Computed values

When Ta(110)-supported Bi4 cluster (unreacted adsorbed state) is calculated with RPBE (remark: the same calculation in r2SCAN+rVV10 missed its lab check), the energy of the heaped or upright form less the flat-lying form is 4.38 eV.
We ran LAK on r2SCAN geometries on an O atom (bonded to 2 Ga and 1 Zn at 1.86 to 2.04 Å) in a-Ga-Zn-O (cation ratio Ga:Zn = 2:1) (melt-quench model no. 1, without defects) (remark: such values missed their lab check; a learned potential made the glass) and found that its ¹⁷O C_Q is 3.87 MHz.
When the reaction GeH3* + H* → GeH2* + H2(g) (elimination from an adsorbed fragment; the group's H leaves with the other site's H) at the two atoms of one dimer (Ge-GeH3 and Ge-H) on otherwise H-terminated Ge(001)-(2×1) (2.56 nm² surface cell) is calculated with RPBE//r2SCAN+rVV10 (remark: not checked against measurements), the reaction energy including product desorption, at the best site found is 0.92 eV.
We ran DD-RSH-CAM on interstitial Ar in alpha-quartz SiO2 [P3221] (remark: a lower state may be missing; this method missed its lab check) and found that its sole stable charge state is 0.00 e.
We ran r2SCAN+rVV10 on the reaction Si-C + H2 → Si-H + H-C of one molecule with one Si-C bond in a-SiC:H (42 at.% H, Si$_{40}$C$_{44}$H$_{60}$) (at one 1.88 Å bond picked as typical, with the attacked Si bonded to 1 H and 3 C, and the leaving C to 2 H and 2 Si at angles of 108°, 111° and 112° to the bond, before the molecule comes) (remark: the glass is a bond-switching model) and found that its atoms-in-molecules (AIM) charge on the Si undergoing attack is 2.71 e and its net Bader charge on the departing C is -1.44 e.
When interstitial O in amorphous In-Ga-Zn-O with an In:Ga:Zn atomic ratio of 3:2:1 (at a site where it rests at charge 0 as a peroxide ion, with O bonded to Ga at 1.97 Å, Ga at 2.02 Å, Zn at 2.15 Å, and O bonded to In at 2.18 Å, Zn at 2.24 Å) is calculated with DD-PBE0 (remark: a learned potential made the glass; not checked against measurements, and a related check on crystals missed; a single hole may be bound too weakly; one site in one model), the effective correlation energy U_eff is -1.14 eV.
When the Al(OH)$_{2}$(H$_{2}$O)-NHAl(OH)$_{2}$(H$_{2}$O) + 2 HF reaction (aqueous, Al-N cleavage, AlN cluster model) (3 extra explicit H2O, [preassociated etchant] = 1 M, via initial coordination of the entering group to the metal) is calculated with ωB97M-V/C-PCM//B3LYP-D4 (remark: this method missed its lab check; rough, as its top isn't a saddle; the metal has fewer neighbors than in many solids, so may react far more easily than its film; the metal may hold too few waters; ωB97M-V's barriers on metals are below measured ones; forms with a further bridge, which can be much lower, were left out), the activation free energy at 25 °C (largest rise from the reactants or any earlier minimum) is 55.3 kJ/mol and the log10 of the Eyring rate constant per bond (s⁻¹) at 25 °C and 1 M preassociated etchant is 3.1.
We ran r2SCAN on Ag diffusing by the vacancy mechanism in cubic HfN (hafnium nitride) [No. 225] (substituting for N, as a complex with a vacant N site) and found that its QTAIM (Bader) net atomic charge of Ag at the saddle point is -1.22 e, its μ(Ag) at the transition state is 0.0 Bohr magnetons, its relaxation volume at the saddle point is 23.0 Å^3, its shortest Ag–N separation in the transition-state geometry is 2.13 angstrom and its shortest Ag–Hf separation in the transition-state geometry is 2.48 angstrom.